Calculated properties

Si2N2O (Cmc21), C on N's site next to O on N's site, charge +1, spin 1/2, about C1 symmetry, nucleus: O with 2 Si at 1.61 to 1.63 Å, 2.76 Å from the atom with the most spin
functional: r²SCAN on HSE06 geometries
¹⁷O nuclear quadrupole coupling e²Qq/h: -4.90 MHz
local spin population from Voronoi analysis: 0.023 electrons

zincite (zinc monoxide), Ag$_{\mathrm{Zn}}$-Na$_{\mathrm{Zn}}$ pair, charge 0, spin 1, about Cs symmetry, nucleus: O with 3 Zn at 1.99 to 2.02 Å and 1 Ag at 2.10 Å, 2.1 Å from the atom with the most spin, mean of 2 alike
functional: r²SCAN on HSE06 geometries
¹⁷O nuclear quadrupole coupling e²Qq/h: -3.67 MHz
local spin population from Voronoi analysis: 0.264 electrons

rocksalt magnesium monoxide, B$_{\mathrm{Mg}}$-Ti$_{\mathrm{Mg}}$ pair, charge 0, spin 3/2, about C1 symmetry, nucleus: O with 1 B at 1.51 Å, 4 Mg at 2.03 to 2.43 Å and 1 Ti at 2.26 Å, 2.26 Å from the atom with the most spin
functional: r²SCAN on HSE06 geometries
remark: a state with opposed spins is lower; the ground state is unsure
¹⁷O nuclear quadrupole coupling e²Qq/h: -4.13 MHz
local spin population from Voronoi analysis: 0.097 electrons

monoclinic zirconium(IV) oxide (P2$_1$/c), Ca$_{\mathrm{Zr}}$-Si$_{\mathrm{Zr}}$ pair, charge -1, spin 1/2, about C1 symmetry, nucleus: O with 1 O at 2.13 Å and 3 Zr at 2.18 to 2.26 Å, with the most spin
functional: r²SCAN on HSE06 geometries
remark: this charge is never the stable one
¹⁷O nuclear quadrupole coupling e²Qq/h: -9.97 MHz
local spin population from Voronoi analysis: 0.621 electrons

β-Ga2O3 (C2/m), Al on Ga's site next to Be on Ga's site, charge +1, spin 1, on the Ga site with 4 O at a mean 1.84 Å and the Ga site with 6 O at a mean 2.00 Å, about C1 symmetry, nucleus: O with 1 Be at 1.73 Å and 2 Ga at 1.93 to 2.13 Å, 2.67 Å from the atom with the most spin
functional: r²SCAN on HSE06 geometries
¹⁷O nuclear quadrupole coupling e²Qq/h: -8.15 MHz
local spin population from Voronoi analysis: 0.661 electrons

o-hafnium(IV) oxide (Pca2$_1$), C$_{\mathrm{O}}$-Ta$_{\mathrm{Hf}}$ pair, charge 0, spin 1/2, on the O site with 3 Hf at a mean 2.10 Å, about C1 symmetry, nucleus: O with 3 Hf at 2.03 to 2.13 Å, 2.91 Å from the atom with the most spin
functional: r²SCAN on HSE06 geometries
remark: this charge is never the stable one; the electron may be partly the host's own
¹⁷O nuclear quadrupole coupling e²Qq/h: 1.66 MHz
local spin population from Voronoi analysis: 0.017 electrons

hexagonal lanthanum sesquioxide (P$\bar{3}$m1), F$_{\mathrm{O}}$-V$_{\mathrm{O}}$ pair, charge -1, spin 1, on the O site with 6 La at a mean 2.73 Å and the O site with 4 La at a mean 2.39 Å, about Cs symmetry, nucleus: O with 4 La at 2.32 to 2.41 Å, 4.54 Å from the atom with the most spin, mean of 2 alike
functional: r²SCAN on HSE06 geometries
¹⁷O nuclear quadrupole coupling e²Qq/h: 0.84 MHz
local spin population from Voronoi analysis: 0.035 electrons

hafnium zirconate (HfZrO$_4$) (Pc), N$_{\mathrm{O}}$-Y$_{\mathrm{Zr}}$ pair, polar orthorhombic phase, Hf and Zr in alternate (001) planes, charge +3, spin 1/2, on the O site with 1 Hf and 2 Zr at a mean 2.11 Å, about C1 symmetry, nucleus: O with 2 Hf at 2.06 to 2.36 Å and 2 Zr at 2.16 to 2.22 Å, 3.5 Å from the atom with the most spin
functional: PBEsol on HSE06 geometries
remark: the sign means little, as η is near 1
¹⁷O nuclear quadrupole coupling e²Qq/h: 0.94 MHz